Calculated properties

- gaseous SnH3Cl, name: chlorotrihydridotin: binary-encounter-Bethe (BEB) theory on G0W0 levels//ωB97X-D3(BJ) (remark: not checked against measurements) electron-impact ionization rate coefficient (Maxwellian electrons, kT = 2 eV) 1.9e-16 m³/s, electron-impact ionization rate coefficient (Maxwellian electrons, kT = 3 eV) 1.8e-15 m³/s, electron-impact ionization rate coefficient (Maxwellian electrons, kT = 5 eV) 1.3e-14 m³/s, electron-impact ionization rate coefficient (Maxwellian electrons, kT = 10 eV) 6.8e-14 m³/s
- gaseous TiF3(NH3), name: amminetrifluorotitanium: binary-encounter-Bethe (BEB) theory on G0W0 levels//ωB97X-D3(BJ) (remark: not checked against measurements) electron-impact ionization rate coefficient (Maxwellian electrons, kT = 2 eV) 1.5e-16 m³/s, electron-impact ionization rate coefficient (Maxwellian electrons, kT = 3 eV) 1.2e-15 m³/s, electron-impact ionization rate coefficient (Maxwellian electrons, kT = 5 eV) 8.7e-15 m³/s, electron-impact ionization rate coefficient (Maxwellian electrons, kT = 10 eV) 5.4e-14 m³/s
- gaseous Si(GeH3)(OMe)3, name: (germyl)trimethoxysilane: binary-encounter-Bethe (BEB) theory on G0W0 levels//ωB97X-D3(BJ) (remark: not checked against measurements) electron-impact ionization rate coefficient (Maxwellian electrons, kT = 2 eV) 3.9e-16 m³/s, electron-impact ionization rate coefficient (Maxwellian electrons, kT = 3 eV) 3.6e-15 m³/s, electron-impact ionization rate coefficient (Maxwellian electrons, kT = 5 eV) 2.6e-14 m³/s, electron-impact ionization rate coefficient (Maxwellian electrons, kT = 10 eV) 1.4e-13 m³/s
- gaseous TaCl5(AsH3), name: (arsine)pentachlorotantalum: binary-encounter-Bethe (BEB) theory on G0W0 levels//ωB97X-D3(BJ) (remark: not checked against measurements) electron-impact ionization rate coefficient (Maxwellian electrons, kT = 2 eV) 5.7e-16 m³/s, electron-impact ionization rate coefficient (Maxwellian electrons, kT = 3 eV) 5.4e-15 m³/s, electron-impact ionization rate coefficient (Maxwellian electrons, kT = 5 eV) 3.8e-14 m³/s, electron-impact ionization rate coefficient (Maxwellian electrons, kT = 10 eV) 2e-13 m³/s